DFT results

Compound; Symmetry; Case; Functional; Remark; Result
Ca2AsH; #63; neutral H vacancy, 32-atom simulation cell, with respect to the elemental phases; r²SCAN+D3(BJ); -; formation energy 1.40 eV
Sn2RuY(001) surface; #63; 11.0 Å thick layer; MS0; doubtful: it includes the strain energy of another functional's geometry; surface energy σ 1.33 J/m2
Al3RuTa2(10-10) surface; #194; 13.3 Å thick layer; DFT (r2SCAN); -; surface energy σ 1.99 J/m2
Mo2WGe3Si3; #8; -; MS1; -; density of states within about 0.4 eV of the Fermi energy 0.151 states/eV per atom